Calculated properties

Al:CdS in the wurtzite (P6₃mc) structure at [Al] = 5.5×10²⁰ cm⁻³, i.e. 2.78% of the Cd sites (without spin-orbit coupling, r2SCAN+rVV10 cell size and shape kept as before doping, periodically spaced neutral dopants) was studied in HSE06 on r²SCAN geometries (remark: this method missed its lab check), where its cc component of the optical mass tensor for undoped host bands rigidly filled to the same electron density equals 0.338 mₑ and its optical effective mass perpendicular to the c axis (undoped host, rigid bands, same electron concentration) equals 0.370 mₑ.

InGaZnO4 (R3m) with Sb on 11.1% of the Zn sites (1.4×10²¹ cm⁻³) (crystal with Ga and Zn in separate layers, periodic array of neutral dopants, at the undoped r2SCAN lattice, site symmetry m, no spin-orbit coupling) was studied in HSE06 on r²SCAN geometries (remark: this method missed its lab check; another form is close in energy, and other methods may prefer it), where its cc component of the optical mass tensor for undoped host bands rigidly filled to the same electron density equals 0.534 mₑ and its optical effective mass perpendicular to the c axis (undoped host, rigid bands, same electron concentration) equals 0.424 mₑ.

Within TASK on r²SCAN geometries, GaN (P63mc) with Cl on 1.39% of the N sites (6.1×10²⁰ cm⁻³) (periodic array of neutral dopants, at the undoped r2SCAN lattice, no spin-orbit coupling) (remark: the same calculation in HSE06 missed its lab check) is found to have a cc component of the optical mass tensor for undoped host bands rigidly filled to the same electron density of 0.409 mₑ and an optical effective mass perpendicular to the c axis (undoped host, rigid bands, same electron concentration) of 0.465 mₑ.